| Crystal | Space group | System | Theory | Result |
|---|---|---|---|---|
| Nb₅W₂ | #166 | - | GGA-PBEsol | density of states within about 0.2 eV of the Fermi level 0.981 states/eV per atom; shear modulus (Hill average) 49.18 GPa; Young's modulus (Hill average) 137.2 GPa; elastic constant C11 274.1 GPa; elastic constant C12 185.5 GPa; elastic constant C13 185.0 GPa |
| Mg₂MnSe₃ | #44 | at 4 GPa | HSE06 | largest spin moment on one atom 4.436 μB |
| C₆H₄INO | #4 | - | r²SCAN+D3(BJ) | density 2.335 g/cm³; mean distance to the nearest neighbour 1.229 Å; lattice constant a 7.802 Å; lattice constant b 4.041 Å; lattice constant c 11.19 Å; β of the conventional cell 110.1 ° |
| C₄Ti₃V₃ | #156 | - | HSE03 | magnetic moment 0.1 μB per atom |
| AlCu₄ | #198 | +1% biaxial strain in the (110) plane | GGA-PBEsol | volume 12 Å³ per atom |
| La2Zr2O7 | C2/m | +1.5% biaxial strain in the (001) plane | r²SCAN | electron effective mass 0.54 electron masses |
| O₄TiV | #31 | on the lattice of VWO4 | PBEsol+DMFT | largest lasting moment of a d shell in the paramagnet 0.710 μB; largest instantaneous moment of a d shell 1.588 μB; mass enhancement of the quasiparticles 2.154 |
| Ge₂NZr₆ | #162 | +1% biaxial strain in the (11-20) plane | HSE06 | volume 21 Å³ per atom |
| Cu₃P₂Y | #164 | - | r²SCAN-L | volume 15 Å³ per atom |
| NbSe₂ | #194 | -2% biaxial strain in the (0001) plane | r²SCAN+D3(BJ) | density of states within about 0.4 eV of the Fermi level 0.575 states/eV per atom; energy relative to the unstrained cell 9.824 meV/atom; mean in-plane stress, positive in tension -3.802 GPa |
| scheelite O₄SrW | #88 | -1.5% uniaxial strain along [110] | DD-RSH-CAM | calculated smallest direct gap 7.746 eV |
| Br₆MgTi | #148 | - | LDA | hole mass (harmonic mean over directions) 0.557 m_e |